Simulation summary

- Cs₂F₆Re (space group P3̄m1, no. 164), biaxially strained by +0.75% in the (0001) plane: DFT (PBEsol) largest spin moment on one atom 2.457 μB, energy relative to the unstrained cell 0.071 meV/atom, mean in-plane stress, positive in tension 0.337 GPa
- VHfS4 (space group I-4): DFT (PBEsol) volume 24.2 Å³/atom